r²SCAN+rVV10 predicts that the (100) face of Cs₂CdSn [Cmcm] has a specific surface energy of 0.24 J/m2.
r2SCAN gives the (112̄0) face of Pt₂SnBi [P6̄m2] a specific surface energy of 0.86 J/m2.